c-BN, helium interstitial migration, path: the lowest for long-range travel, charge 0; GGA-PBEsol (remark: not checked against measurements); migration energy ΔEm 2.35 eV; migration volume (positive if pressure raises the barrier) 1.5 Å^3; rate of change of the diffusion barrier with equibiaxial tensile strain in the (001) plane -56 meV/%; min. dE_m/dε over orientations (uniaxial stress ∥ [110], tensile ε > 0) -96 meV/%; maximum strain derivative of the migration barrier over orientations, uniaxial stress along [110] (tensile strain positive) 40 meV/%
GaN, Tc incorporated on the Ga sublattice, charge +2, spin 1, about C3v symmetry, nucleus: Ga with 4 N at 1.92 to 2.02 Å, 3.24 Å from the atom with the most spin, mean of 6 alike; HSE (remark: the isotropic part lacks core polarization); principal value of A(⁶⁹Ga) closest to zero 24.0 MHz; ⁶⁹Ga principal hyperfine coupling constant (second largest in magnitude) 24.2 MHz; largest-magnitude principal value of the ⁶⁹Ga hyperfine tensor 33.4 MHz
amorphous In-Zn oxide (In:Zn = 1:2), O atom (bonded to 2 In and 2 Zn; 3.55 Å from the defect) at an O vacancy holding two H (charge +2; as one H on metal and a hydroxyl; the missing O was bonded to 1 In and 3 Zn; nearest metals Zn at 1.7 Å, In at 1.9 Å, Zn at 2.2 Å, Zn at 2.7 Å and In at 3.3 Å); HSE06 on r2SCAN geometries (remark: such values missed their lab check; a learned potential made the glass); electric quadrupole coupling constant C_Q of the O-17 nucleus 3.13 MHz
Pca2₁ HfO₂ with Sr on 3.12% and Ta on 6.25% of the cation sites, zero external stress, random alloy modelled by one Hf₂₉Ta₂SrO₆₄ SQS; r2SCAN+rVV10; mean atomic charge of Ta from Bader analysis 3.04 e; mean atomic charge of Hf from Bader analysis 2.73 e; mean atomic charge of Sr from Bader analysis 1.59 e; mean atomic charge of O from Bader analysis -1.36 e
Zn-Zr codoped zincblende Al₀.₇₅Sc₀.₂₅N with 2.08% and 2.08% of the cations replaced, respectively, zero external stress, random alloy modelled by one Al₃₄Sc₁₂ZrZnN₄₈ SQS; GGA-PBEsol (remark: not checked against measurements); ΔE relative to wurtzite 99.1 meV per formula unit
a-Ga-Zn-O (cation ratio Ga:Zn = 1:2), Zn atom (bonded to 4 O at 1.90 to 2.02 Å), sample 5, generated by quenching, no defect introduced; LAK on r2SCAN geometries (remark: such values missed their lab check; a learned potential made the glass); zinc-67 quadrupolar coupling C_Q -17.8 MHz
amorphous In-Zn oxide (In:Zn = 1:3), Zn atom (bonded to 4 O; 3.87 Å from the defect) at an O vacancy (charge 0; the missing O was bonded to 1 In and 3 Zn; nearest metals In at 1.7 Å, Zn at 1.8 Å, Zn at 2.1 Å, Zn at 2.5 Å and In at 3.3 Å); r²SCAN (remark: such values missed their lab check; a learned potential made the glass; it may ionize in a larger cell; the sign means little, as η is near 1); zinc-67 quadrupolar coupling C_Q 26.0 MHz; quadrupolar asymmetry parameter ηQ 0.98
the aqueous oxidation of the Si-P bond of Si(OH)3-PH2 (a cluster model of phosphorus-doped silicon) by peracetic acid, 3 further explicit waters, etchant at 1 mol/L, multistep oxidation; B3LYP-D4/C-PCM (remark: this method missed its lab check; B3LYP-D4 and ωB97M-V disagree, so the saddle may be misplaced); Gibbs free energy rise ΔG (25 °C, between the two barrier-defining points of ωB97M-V) 51.1 kJ mol⁻¹
hexagonal La₂O₃, Ge(La)–Ge(La) center, +1 charge state, S = 1/2, symmetry close to C1; r2SCAN on HSE06 geometries (remark: this charge is never the stable one); integrated spin density summed over all Ge sites 0.48 electrons; integrated spin density summed over all La sites 0.03 electrons; integrated spin density summed over all O sites 0.49 electrons
amorphous indium tungsten zinc oxide (In:W:Zn = 3:1:2 in atomic ratio) with interstitial hydrogen, 155-atom supercell, sample 6, EF at the CBM, referenced to ½H₂; DD-PBE0 (remark: a learned potential made the glass; not checked against measurements); formation energy of the most favorable site in the +1 charge state -0.27 eV; formation energy E_f at the most favorable site for charge -1, with the -1 state restricted to the hydride -0.65 eV
wurtzite Zn₀.₆₇Mg₀.₃₃O with silicon substituted on 2.08% of cation sites and a compensating cation-vacancy concentration of 2.08% of cation sites, zero external stress, random alloy modelled by one Zn₃₀Mg₁₆SiO₄₈ SQS; r2SCAN+rVV10; effective coordination number of oxygen 3.8; mean bond length at O sites 1.944 angstrom
OH* → H* + O* on mixed Al/Rh-terminated RhAl(110), O-precovered at 8.9 per nm², in-plane cell area 1.01 nm²; optB88-vdW//rev-vdW-DF2 (remark: the same calculation in rev-vdW-DF2 missed its lab check on clean surfaces' barriers; the barrier may be too high, as the path starts above the reactants' lowest state; the surface itself rearranges; the layer rearranges into a higher form than its reference, and a lower one may exist; may include a further rebuilding of the surface); difference in gas-referenced transition-state energy between the covered and clean surfaces (covered − clean) 0.16 eV